DFT results

We ran PBE on tetragonal SiO2 (silicon dioxide) (I4_1/amd, tetragonal) and found that its energy relative to the P41212 structure is 239.8 meV/atom.